Simulation summary

| compound | system | method | remark | result |
|---|---|---|---|---|
| CF2C(O)CHC(CF3)O on η2-CuAl(001), Al/Cu termination, axes chosen so that b < c < a | - | rev-vdW-DF2 | some starts fell apart, so it may be short-lived | d(O_ads–Al_surf), shortest 1.81 Å; d(C_ads–Al_surf), shortest 2.13 Å; maximum O–C bond distance in the adsorbate 1.30 Å; longest C-C bond length in the adsorbate 1.53 Å; maximum C–F bond distance in the adsorbate 1.40 Å |
| Al(C2H5)2(hfac) adsorbed on Al/Cu-terminated θ-CuAl2(101) | hfac: hexafluoroacetylacetonate | rev-vdW-DF2 | - | d(O_ads–Al_surf), shortest 1.86 Å; d(C_ads–Cu_surf), shortest 2.10 Å; maximum Al–C bond distance in the adsorbate 1.98 Å; longest C-C bond length in the adsorbate 1.54 Å; maximum Al–O bond distance in the adsorbate 1.95 Å; maximum O–C bond distance in the adsorbate 1.47 Å |